| compound | case | method | remark | result |
|---|---|---|---|---|
| amorphous Si3N4 with 4.3 NH2 and 4.3 NH per nm² | reaction N-H* + SiHCl3 → N-SiHCl2* + HCl, 1.16 nm² cell, gas at 10 Pa | transition-state theory on ωB97M-V//r2SCAN+rVV10 | r2SCAN+rVV10 missed its lab check on sticking probabilities; includes a surface proton's move; its edge-sharing tetrahedra may be unusually reactive; one patch of a glass that a learned potential made; the adsorbed by-product has given its proton to another atom; the slab has a lower form | log₁₀ of the net reaction rate per surface site (s⁻¹) at 150 °C, side reactions ignored 2.7; log₁₀ of the net reaction rate per surface site (s⁻¹) at 250 °C, side reactions ignored 2.0; log₁₀ of the net reaction rate per surface site (s⁻¹) at 350 °C, side reactions ignored 1.5; log₁₀ of the net reaction rate per surface site (s⁻¹) at 450 °C, side reactions ignored 1.1 |
| a-SiO₂ (4.1 OH/nm²) | reaction O-H* + HfCl4 → O-HfCl3* + HCl at a full inhibitor layer of 1,2,4-triazole (bound by triazole + OH* → C2H2N3* + H2O; 3.4 per nm²), 1.45 nm² cell, gas at 10 Pa | transition-state theory on optB88-vdW//r2SCAN+rVV10 | not checked against measurements; one patch of a glass that a learned potential made; the slab has a lower form; with estimated vibrations | log₁₀ of the net reaction rate per surface site (s⁻¹) at 150 °C, side reactions ignored -15.2; log₁₀ of the net reaction rate per surface site (s⁻¹) at 250 °C, side reactions ignored -9.8; log₁₀ of the net reaction rate per surface site (s⁻¹) at 350 °C, side reactions ignored -7.4 |